Compound, Symmetry, System, Functional, Remark, Result
InBNAs, R3m, "+1.5% shear, axes [1-100] and [0001]", HISS, doubtful, calculated band gap 0.5 eV
La6Cd3In, Pmm2, on the lattice of La6Tl3In, PBEsol, -, mean distance to the nearest neighbour 3.112 Å; mean distance from the Cd site to its 9 nearest neighbours 3.326 Å
HfSnTe3S, P-1, -, HSE12s, -, calculated band gap 0.0 eV
Cd3HgS4, P3m1, -, HSE06, -, calculated band gap 1.5 eV
Cs2ZnO2, I4/mmm, -, PBEsol, -, formation energy -1.3 eV/atom
Ba2InGaO5, Ima2, -, HSE06, -, calculated band gap 3.0 eV
θ-MnN, -, uniaxial [110] strain of -3%, AM05, -, calculated band gap 0.0 eV
Y2ZrScP2, Immm, -1.6% biaxial strain parallel to (001), HSE06, -, volume 20 Å³/atom